[r2SCAN] CdSr2Ca2O5 (space group Cm, monoclinic): average distance between Sr and its 6 nearest neighbours = 2.519 Å, average distance between Ca and its 6 nearest neighbours = 2.430 Å
[r2SCAN] SrRuPb2O6 (space group P2_1/c, monoclinic): average distance between Sr and its 6 nearest neighbours = 2.508 Å
[HSE06] Ba3SrSe3Te (space group Immm): average distance between Sr and its 6 nearest neighbours = 3.298 Å
[HSE06] SrCa5SeTe5 (space group Cm, monoclinic): average distance between Sr and its 6 nearest neighbours = 3.255 Å, average distance between Ca and its 6 nearest neighbours = 3.171 Å